HSE06 run on K4In4AsP3 [P1] finished: density = 3.644 g/cm³, mean distance to the nearest neighbour = 2.851 Å, lattice constant a = 5.893 Å, lattice constant b = 8.419 Å, lattice constant c = 8.859 Å, mean distance from P to its 3 nearest neighbours = 2.653 Å